Compound, Space group, Case, Functional, Remark, Result
amorphous Na2Si2O5, -, "one triplet O2 molecule, at one cell's lowest site, centred 2.87 Å from the nearest atom of the undisturbed glass, closest contact O to Na 2.55 Å", r²SCAN on r²SCAN+rVV10 geometries, not checked against measurements; a learned potential made the glass; bonds of the glass change; the search can miss sites where the gas takes an electron or reacts, "solution energy E_sol (gas-phase reference, negative = bound) -0.11 eV"
a-InGaZnO (In:Ga:Zn = 3:1:1), -, "O atom (bonded to 2 In, 1 Ga and 1 Zn; 3.23 Å from the defect) at an O vacancy with one H 2.9 Å away (charge -1; as H on metal; the missing O was bonded to 2 In, 1 Ga and 1 Zn; the metals nearest to the vacant site are Ga at 1.4 Å, In at 2.0 Å, In at 2.2 Å, Zn at 2.4 Å and Ga at 3.2 Å)", DFT-r2SCAN, "such values missed their lab check; a learned potential made the glass; the structure isn't a minimum in HSE06; it may ionize in a larger cell; metals trap two of the electrons, and in HSE06 such forms are almost never as stable as charge +1", ¹⁷O QCC (C_Q) 3.27 MHz; electric field gradient asymmetry parameter 0.67
fluorine–oxygen-vacancy complex in the vicinity of the Si(001)–HfSiO4 interface, -, "0.4 Å into the amorphous HfSiO4 from interface 1, the upper (001) face of silicon against HfSiO4", DFT-r2SCAN, one site in one model; not checked against measurements, "passivation energy relative to F2 molecules (negative if exothermic) with the Fermi level at Si midgap -4.56 eV; defect passivation energy with HF as the reactant and 1/2 H2 as the byproduct (Fermi energy at the center of the silicon bandgap, negative if exothermic) -1.75 eV"
hydrogenated amorphous SiCN with 21 atomic percent hydrogen (simulated as Si46N32C26H28), -, "one Kr atom, at one cell's bottleneck, in a ring of 10 Si, 7 C and 3 N atoms, centred 1.73 Å from the nearest atom of the undisturbed glass, closest contact Kr to H 2.34 Å, at the transition state", r²SCAN+rVV10, the glass is a bond-switching model, Bader effective charge of krypton 0.00 e; maximum displacement d_max of any glass atom 0.84 Å; deformation energy of the glass 0.68 eV
gaseous Pd(NH2)(acac), -, name: (acetylacetonato)(amido)palladium, ωB97M-V//ωB97X-D3(BJ), -, N 2p component of the MO emptied upon vertical ionization 59 %; Pd 4d component of the MO emptied upon vertical ionization 27 %; O 2p component of the MO emptied upon vertical ionization 6 %; RMS radius of the orbital vacated by vertical ionization 1.6 Å
monoclinic HfO2, P21/c, "Mg on Hf's site next to W on Hf's site, charge 0", DFT-r2SCAN, -, q_Bader(O) for one atom 3.1 Å from the defect center -1.30 e; q_Bader(O) for one atom 3.3 Å from the defect center -1.28 e; q_Bader(O) for one atom 3.4 Å from the defect center -1.38 e; q_Bader(O) for one atom 3.8 Å from the defect center -1.30 e; q_Bader(O) for one atom 3.9 Å from the defect center -1.35 e; 2-atom average of the Hf net atomic charge (Bader) at 4.4 Å from the defect center 2.65 e
cubic diamond (C), -, "substitutional titanium, total magnetic moment 1 μB for q = +1 and 0 μB for q = 0", DFT-r2SCAN, one charge would lose its carrier to a band; such values missed their lab check, "ħω_eff, charge state q = +1, along the +1/0 configuration coordinate 48 meV; Franck–Condon relaxation energy in charge state 0 after a vertical transition from charge state +1 0.18 eV; HR factor, q = 0, starting at the q = +1 geometry 3.0; ħω_eff, charge state q = 0, along the +1/0 configuration coordinate 59 meV"
B2H6 on an isolated monolayer of WS2, -, "undissociated, 0.72 molecules/nm²", HSE06-D3//r²SCAN+rVV10, not checked against measurements, adsorption energy (negative if bound) -0.33 eV